- near-interfacial V_O defect with one S atom added, a-HfO₂ on a-SiO₂, z = 1.2 Å into amorphous HfO₂, with z = 0 at interface 1: HISS (remark: one site in one model; a metastable level in HSE06; the defect moves or rebonds away from this site; includes a wider rearrangement of the stack; the same calculation in HSE06 missed its lab check) transition level above valence band of amorphous HfO2 (+4/+3) 3.73 eV
- oxygen vacancy (V_O) close to the interface between amorphous HfO₂ and amorphous Al₂O₃, site in the amorphous Al₂O₃ film, 4.1 Å off interface 1, CN = 3 (Al): hybrid DFT (HSE06) (remark: one site in one model; a nearby site is lower; a lower state of another sort isn't counted; a lower structure may be missing; this method missed its lab check) transition level above valence band of amorphous HfO2 (+2/0) 3.93 eV, transition level below conduction band of amorphous HfO2 (+2/0) 1.62 eV, transition level above valence band of amorphous Al2O3 (+2/0) 3.92 eV, transition level below conduction band of amorphous Al2O3 (+2/0) 1.51 eV
- an As vacancy near the interface of HfO2 on GaAs(110), 0.9 Å into the GaAs from interface 1, the upper (110) face of GaAs against HfO2, at a site bonded to 3 Ga + 1 Hf: hybrid DFT (HSE06) (remark: one site in one model; one charge is only metastable; includes a wider rearrangement of the stack; not converged with the cell's size; this method missed its lab check) transition level above valence band of amorphous HfO2 (+2/+1) 2.54 eV, transition level below conduction band of amorphous HfO2 (+2/+1) 3.01 eV
- substitutional Sn on an Ga site near the amorphous HfO₂/amorphous InGa₃Zn₂O₈ interface, site in the amorphous InGa₃Zn₂O₈ film, 0.4 Å off interface 2, CN = 4 (O): hybrid DFT (HSE06) (remark: one site in one model; one charge is only metastable; the glass itself may hold the carrier; not converged with the cell's size; this method missed its lab check) transition level above valence band of amorphous HfO2 (0/-1) 2.82 eV, transition level below conduction band of amorphous HfO2 (0/-1) 2.73 eV
- S on O's site near the interface of amorphous HfO2 on monolayer MoS2, 6.0 Å into the amorphous HfO2 from interface 1, at a site bonded to 3 Hf: HSE06+D3(BJ) (remark: one site in one model; a metastable level; this method missed its lab check) transition level above valence band of amorphous HfO2 (+1/0) 1.29 eV, transition level below conduction band of amorphous HfO2 (+1/0) 4.26 eV